DFT results

r2SCAN run on hexagonal Cs2BO3 (P63/mmc, hexagonal) finished: hole effective density of states (Nv) at 300 K = 7.2e+20 cm^-3, E(VB) − E(VB−1) in the spin channel of the valence-band maximum = 0.00 eV, absolute VBM↑–VBM↓ separation = 0.31 eV
r2SCAN run on BaAg2Sn2 (P4/nmm) finished: Ba 5p PDOS per atom integrated over occupied states = 6.0, occupied Ba 5p band center relative to the Fermi level = -13.65 eV, Ag 4d PDOS per atom integrated over occupied states = 9.8, occupied Ag 4d band center relative to the Fermi level = -4.98 eV, Sn 5s PDOS per atom integrated over occupied states = 1.7, occupied Sn 5s band center relative to the Fermi level = -7.14 eV
r2SCAN run on orthorhombic Nb2Rh3Pt3 (Pmmm, orthorhombic) finished: L* value = 83, a* value = 1, color parameter b* = -3, chroma C* = 3
r2SCAN shifted to the HSE06 gap with spin–orbit coupling run on trigonal Cs3Pb2CdCl9 (P-3m1, trigonal) finished: refractive index n (λ → ∞) = 1.90, electronic dielectric constant = 3.61, refractive index at 589 nm = 1.99, birefringence Δn at long wavelengths = 0.002, 589 nm birefringence = 0.004, Abbe number = 12
r2SCAN+rVV10 run on tetragonal RbPbI2F (P4/mmm, tetragonal) finished: effective mass of holes in the a–b plane = 0.15 m_0, m_h* along c = 0.46 m_0
r2SCAN shifted to the HSE06 gap run on monoclinic Ba20Ru11IrO48 (Pm, monoclinic) finished: n_b(589 nm) = 2.30, n_a(589 nm) = 2.48, refractive index for 589 nm light polarised parallel to the c-axis = 2.81
r2SCAN run on hexagonal CaPdTe (P63/mmc, hexagonal) finished: magnitude of C_Q(Pd) = 195 MHz, frequency of the uppermost Pd NQR line = 58.4 MHz, V_zz(Te) = -17.0 ×10²¹ V/m², tellurium electric field gradient (EFG) asymmetry parameter = 0.00
r2SCAN+rVV10 shifted to the HSE06 gap run on C5H6O3 (P212121) finished: n_a(589 nm) = 1.60, n_b(589 nm) = 1.55, refractive index for 589 nm light polarised parallel to the c-axis = 1.70